Computed values

## D022-scandium trialuminide, (001) surface
r2SCAN+rVV10 results
γ_surf: 1.46 J m-2

## AgBa2O2Cl (R-3m), (10-11) surface
r2SCAN+rVV10 results
γ_surf: 0.69 J m-2

## Sc2Au (Pnma), (001) surface
r2SCAN results
γ_surf: 1.51 J m-2